A neutral missing Al atom (site 5 of 5) in Al<sub>5</sub>In<sub>2</sub>As<sub>7</sub> (Cm, No. 8) (42-atom supercell, referenced to the pure elements) was studied in DFT (r2SCAN), where its E<sub>form</sub> equals 4.51 eV. Within GAM, a neutral Sb-on-As antisite (site 2 of 2) in Ga<sub>6</sub>PAs<sub>2</sub>Sb<sub>3</sub> (Cm, No. 8) (36-atom supercell, referenced to the pure elements) (remark: doubtful: it includes the strain energy of another functional's geometry) is found to have an E<sub>form</sub> of 0.75 eV.